1. Cd3Te2Se [Cc], (101) surface, ending in Cd over CdTe2Se, from the bulk band edges: r²SCAN+rVV10 E_vac − E_CBM 4.58 eV
2. ordered Ga1.75Al0.25O3 [P-1, triclinic], Pm(Ga) center, site 2i at 0.28 0.04 0.04: r²SCAN with HSE06 band edges (remark: 4f levels left out) transition level ε(0/+1) measured from the VBM 0.83 eV, transition level ε(0/+1) measured down from the CBM 3.55 eV
3. Cu2CdGeTe2Se2(001) surface [C2, monoclinic], half a plane of Cd termination above Te: r²SCAN+rVV10 change in distance of the outermost Cd atoms from the slab midplane on relaxation -1.45 Å
4. La2SiO4Se [Pbcm, orthorhombic], Zr(La) center, site 4d at 0.38 0.54 0.25: r²SCAN with HSE06 band edges number of unpaired electrons (q = +1) 0.00, number of unpaired electrons (q = 0) 1, number of unpaired electrons (q = -1) 2, number of unpaired electrons (q = -2) 1
5. ordered Hf0.5Ti0.5O2 [P2/c, monoclinic], O(i) center, in the growth that favours it most: r²SCAN with HSE06 band edges (remark: further charges may be stable) ΔEf(q = +2) with the Fermi energy at the VBM 1.21 eV, ΔEf(q = +1) with the Fermi energy at the VBM 2.13 eV, ΔEf(q = 0) with the Fermi energy at the VBM 3.01 eV, ΔEf(q = -1) with the Fermi energy at the VBM 5.59 eV, ΔEf(q = -2) with the Fermi energy at the VBM 7.37 eV
6. ZnInPS [R3m], N on S's site: r²SCAN with HSE06 band edges transition level ε(-1/0) measured from the VBM 0.05 eV, transition level ε(-1/0) measured down from the CBM 1.64 eV
7. HgIn4As4Se(0001) surface [R3m, rhombohedral], As termination above In, As, In, As, In and As and, on the other side, Hg termination above Se: r²SCAN+rVV10 mean surface excess energy per unit area 0.95 J/m^2, mean surface stress (fxx + fyy)/2 (tension positive) 0.3 N/m
8. Cs2NaErCl6 [Fm-3m, cubic], V(Er) center: r²SCAN+rVV10 with HSE06 band edges (remark: further charges may be stable; 4f levels left out) transition level ε(+1/+3) measured from the VBM 0.37 eV, transition level ε(+1/+3) measured down from the CBM 6.34 eV, transition level ε(-3/-2) measured from the VBM 3.53 eV, transition level ε(-3/-2) measured down from the CBM 3.19 eV
9. cubic double perovskite barium magnesium rhenium oxide(100) surface, O termination above 2 Ba and, on the other side, MgReO4 termination above O: r²SCAN mean surface excess energy per unit area 1.23 J/m^2, mean surface stress (fxx + fyy)/2 (tension positive) 1.7 N/m
10. SnTe2S6 [C2/m], (20-1) surface, ending in 2 S over S, from the bulk band edges: r²SCAN+rVV10 E_vac − E_CBM 5.19 eV
11. Y4TiO4Se4 [C2/m, monoclinic], V(Se) center, site 4i at 0.12 0 0.63, in the growth that favours it most: r²SCAN with HSE06 band edges (remark: further charges may be stable; By its imaginary polar vibration the perfect crystal would distort at 0 K, and these numbers are for the undistorted form) formation energy with the Fermi level at midgap -0.42 eV
12. BaTeS3 [Pnma], (001) surface, ending in S over Ba, from the bulk band edges: HSE06 E_vac − E_CBM 2.55 eV